Si in Fd-3m, interstitial He at the Lomer edge dislocation, Burgers vector 1/2⟨110⟩, line along ⟨110⟩, glide plane (001), core structure: 5/7 ring, one defect per 15.4 Å of line by r²SCAN (remark: the crystal between the cell's cores is strongly sheared) -> shortest interatomic distance to He at the core in charge state 0 2.77 Å, Loewdin partial charge of the helium atom at the dislocation core, for overall defect charge 0 0.03 e, lowest-energy site to core center distance (q = 0) 0.3 Å, excess Voronoi volume, in the undecorated dislocation core, of the lowest-energy site for defect charge 0 5.0 %